[HISS] Pt3Ni2Au (space group P4/mmm), at 5 GPa: calculated band gap Eg = 0.00 eV
[r2SCAN meta-GGA] MgB2C2 (space group Pnnm, orthorhombic), [010]–[001] shear strain: +1.8% (remark: without LO-TO splitting): maximum zone-center phonon frequency (no LO-TO splitting) = 1164 cm-1
[r2SCAN meta-GGA] CdHg2Zn2Se5 (space group I-4m2, tetragonal), (001) plane strained biaxially by +2%: a-axis lattice constant = 4.277 Å, unit cell dimension c = 29.33 Å, density ρ = 6.431 g/cm^3, average nearest-neighbor distance ⟨dNN⟩ = 2.575 Å, min. Hg–1NN distance = 2.670 Å, longest Hg–neighbour distance in the first coordination sphere = 2.671 Å
[r2SCAN meta-GGA] KCdSbCl6 (space group P312, trigonal): mean atomic volume = 31.0 Å3/atom